First-principles data

compound	space group	case	functional	remark	result
ordered Zn₂Si₀.₅Ge₀.₅O₄	F4̄3m	-	HSE06	-	calculated energy gap 4.0 eV
tau-MnAl	P4/mmm	-1.6% biaxial strain in the (110) plane	r2SCAN	-	lattice strain Δd/d0 of the (110) planes 1.228 %
TiIn3N4	Pm	-	r2SCAN	-	lowest zone-center optical phonon frequency (negative if imaginary) 81.75 cm-1
B₄N₃P	Cm	-	PBEsol	-	effective mass of electrons 0.34 m0
SrCu₂S₂	I4/mmm	-	HSE06	-	enthalpy of formation -1.1 eV/atom
barium hexafluorohafnate	R3̄m	-	LDA (VWN)	doubtful	reciprocal of the direction-averaged inverse hole effective mass 3.671 m0
IrPS	P213	+3.6% uniaxial strain along [001]	PBEsol	-	strain energy per atom 24.26 meV atom⁻¹; uniaxial stress (+ tensile, − compressive) 14.06 GPa
TaNi₄Ga	F4̄3m	-	PBEsol+DMFT	-	largest persistent d-electron local moment in the paramagnet 0.093 μ_B; maximum equal-time d-shell moment 1.035 μ_B; m*/m_band 1.320